Simulation summary

optB88-vdW//rev-vdW-DF2 predicts that CH3CHCHC* dissociation to CH2CHCHC* + H* at the (110) surface of molybdenum (remark: the same calculation in rev-vdW-DF2 missed its lab check) has an E_a from the adsorbed reactant of 0.54 eV.

rev-vdW-DF2 gives the reaction Ru(PhEt)(chd)* → Ru(chd)* + PhEt* on Ru(0001) precovered with 10.1 H per nm² (1.59 nm² cell, PhEt: ethylbenzene, chd: 1,3-cyclohexadiene) (remark: this method missed its lab check on clean surfaces' barriers; the search may have missed a lower arrangement of the layer; the path may rise further; only an estimate, as no saddle converged) an E_a from the adsorbed reactant of 1.36 eV.